DFT results

## (0001)-oriented hcp zinc metal surface (P6$_{3}$/mmc, hexagonal), t$_{film}$ = 12.0 Å
PET-OMat-S (machine-learned potential) results
surface energy: 0.40 J m⁻²
experimental value: surface energy 0.4 J/m² (single crystal, (0001) face, 298 K, approximate value, cleavage)

## monoclinic Nb6C5 (C2/m), (110) surface, 9.0 Å film
PBE results
electron work function: 3.20 eV

## (11$\bar{2}$0)-oriented delta-tungsten mononitride surface (P$\bar{6}$m2, hexagonal), t$_{film}$ = 7.1 Å
PBEsol results
electron work function: 4.56 eV
experimental value: WN (phase not stated): work function 5 eV (capacitor top electrode material)

## L10 PdAu
PET-OMAD-S (machine-learned potential) results
volume: 15.7 Å^3/atom

## (11$\bar{2}$0)-oriented hexagonal HfMoN$_{2}$ surface (P$\bar{6}$m2, hexagonal), t$_{film}$ = 8.9 Å
SevenNet-l3i5 (machine-learned potential) results
surface energy: 1.48 J m⁻²

## (100)-oriented monoclinic ordered Mg$_{0.4}$Cd$_{0.4}$Hg$_{0.2}$Te$_{0.2}$Se$_{0.8}$ surface (C2, monoclinic), t$_{film}$ = 19.4 Å
PBEsol results
remark: doubtful: the cells may differ in a second way, such as a distortion that only some of them made, so their differences needn't come from the stated change
surface energy: 0.65 J m⁻²

## trigonal Mg$_{2}$ZnO$_{3}$ (P$\bar{3}$m1, trigonal), +1.2% biaxial strain in the (0001) plane ({111} of the parent cubic lattice)
HSE06@PBE results
theoretical maximum bandgap in the neighbourhood of the Fermi energy: 5.170 eV
theoretical energy of the lowest unoccupied state relative to the highest occupied state: 5.170 eV

## rhombohedral PbSnSSe (R3m, rhombohedral)
HSE06@PBE results
theoretical smallest direct gap: 0.152 eV

## monoclinic ordered Bi$_{2}$S$_{1.5}$Se$_{1.5}$ (C2/m, monoclinic), 2D slab, thickness 1 layer
PBE+D3(BJ) results
E$_{f}$: -0.37 eV per atom

## tetragonal Pb$_{2}$TiNbO$_{6}$ (P4/mmm, tetragonal), neutral hydrogen interstitial ($\mathrm{H_{i}}$), periodic cell with 30 atoms
PBEsol results
density of states within about 0.4 eV of the Fermi energy: 0.195 states/eV per atom

## (110)-oriented orthorhombic Fe$_{2}$PtPd surface (Pmmm, orthorhombic), t$_{film}$ = 4.3 Å
PBEsol results
density of states within about 0.2 eV of the Fermi energy: 0.895 states/eV per atom
spin polarization P close to the Fermi level: -63.98 %
maximum local spin moment: 2.970 μ_B

## (110)-oriented tetragonal HfZrCN surface (P4/mmm, tetragonal), t$_{film}$ = 6.9 Å
PET-OMat-S (machine-learned potential) results
surface energy: 1.38 J m⁻²

## (10$\bar{1}$0)-oriented 4H-carborundum surface, film thickness: 5.4 Å, termination: H
PBE0@PBE results
theoretical band-gap energy: 4.88 eV
experimental value: bulk SiC (4H, P63mc): band gap 3.3 eV

## tetragonal TaNiAl$_{2}$ (I$\bar{4}$m2, tetragonal)
PET-OMat-S (machine-learned potential) results
elastic tensor component C$_{44}$: 39.87 GPa

## Mo2Re (Fmmm), (001) surface, 19.9 Å film
PBEsol results
electron work function: 4.82 eV

## Ni2In3 (P-3m1), neutral In vacancy (6-fold site), 30-atom cell
PBEsol results
density of states within about 0.4 eV of the Fermi energy: 0.403 states/eV per atom

## CdHg$_{2}$Te$_{3}$, film with its surfaces parallel to the (010) planes, approximately 14 Å thick, {110} in cubic notation
HSE06 results
theoretical smallest direct gap: 1.268 eV

## TaWSe4 (C2/m)
LDA results
theoretical band-gap energy: 0.00 eV

## spinel cobalt(II) chromite (Fd$\bar{3}$m, cubic)
PBEsol results
lattice parameter along the a axis: 8.290 angstrom
experimental value: a = 8.34 Å (H1_1 (spinel type), diffraction)

## (10$\bar{1}$0)-oriented hexagonal germanium(II) telluride surface (P6$_{3}$/mmc, hexagonal), t$_{film}$ = 7.4 Å
PBE results
remark: doubtful: it includes the strain energy of another functional's geometry
surface energy: 0.16 J m⁻²

## (11$\bar{2}$0)-oriented trigonal ordered Cd$_{0.5}$Hg$_{0.5}$S surface (P3m1, trigonal), t$_{film}$ = 8.4 Å
HSE06@PBE results
electron affinity χ: 4.43 eV

## monoclinic Al$_{4}$N$_{3}$P (Pm, monoclinic), substitutional carbon impurity at the nitrogen site ($\mathrm{C_{N}}$) (site 1 of 3), 1 in every 12, with +1.5% equibiaxial strain parallel to (001) in the ordered crystal's frame
PBE results
lattice parameter along the a axis: 5.407 angstrom
cell parameter along the b axis: 3.349 angstrom
unit-cell parameter c: 5.786 angstrom
average distance from the dopant site to its 4 nearest neighbors: 1.972 angstrom
change in average atomic volume: 0.945 %

## orthorhombic ordered Sn$_{0.25}$Si$_{0.25}$Ge$_{0.5}$O$_{2}$ (Imm2, orthorhombic)
PBEsol results
K$_{0}$: 229 GPa

## cubic ordered Hf$_{0.25}$Zr$_{0.75}$C (Pm$\bar{3}$m, cubic)
r2SCAN+rVV10 results
density of states within about 0.4 eV of the Fermi energy: 0.132 states/eV per atom